DFT results

1. Ir (Fm-3m, cubic), cleavage along a (111) plane decorated with C interstitials, carbon sheet concentration 3.91/nm², equivalent to 1 in every 4 primitive planar cells, neutral supercell, split at an interlayer distance of 2.22 Å: RPBE on rescaled r²SCAN geometries (remark: not checked against measurements) change in unrelaxed cleavage energy per C atom with respect to the pristine crystal -1.54 eV, rigid-block cohesive strength estimated at the separation of maximum traction in r2SCAN 32.6 GPa, relative change in maximum cleavage stress with respect to the pristine crystal, estimated at the separation where the r²SCAN traction peaks -12.6 %